Computed values

According to vdW-DF-cx, Y₂Ni₄AlGe₃ in P4̄m2, tetragonal has a D(E) averaged from about 0.2 eV below to about 0.2 eV above E_F of 0.615 states/eV per atom.
At the r²SCAN+SOC level, U3Si in Pm-3m shows a D(E) averaged from about 0.2 eV below to about 0.2 eV above E_F of 1.997 states/eV per atom and a mean Fermi velocity ⟨v_F⟩ of 1.739 10⁵ m/s.
At the r²SCAN+rVV10 level, CsCl-type RhIn in Pm3̄m, cubic (uniaxial strain ε = +1.5% along [111]) shows a D(E) averaged from about 0.2 eV below to about 0.2 eV above E_F of 0.583 states/eV per atom, a mean Fermi velocity ⟨v_F⟩ of 3.901 10⁵ m/s, an E_strained − E_unstrained of 2.266 meV per atom and a uniaxial stress σ (positive in tension) of 2.980 GPa.
According to HISS, CoSe₂ in C2/m, monoclinic (under 6 GPa pressure) has a D(E) averaged from about 0.2 eV below to about 0.2 eV above E_F of 0.138 states/eV per atom.
According to r²SCAN+D3(BJ), O in I4/mmm has a D(E) averaged from about 0.2 eV below to about 0.2 eV above E_F of 0.379 states/eV per atom and a mean Fermi velocity ⟨v_F⟩ of 5.712 10⁵ m/s.
According to WC, NbRh₅ in Cmmm, orthorhombic has a D(E) averaged from about 0.2 eV below to about 0.2 eV above E_F of 0.829 states/eV per atom.
At the HISS level, Hf₃PO in Cmcm, orthorhombic (in the Hf₃PN lattice) shows a D(E) averaged from about 0.2 eV below to about 0.2 eV above E_F of 0.364 states/eV per atom.
According to GGA-PBEsol, AuAgO₂ in R3̄m, rhombohedral (in the ScAgO₂ lattice) has a D(E) averaged from about 0.2 eV below to about 0.2 eV above E_F of 0.787 states/eV per atom and a mean Fermi velocity ⟨v_F⟩ of 2.381 10⁵ m/s.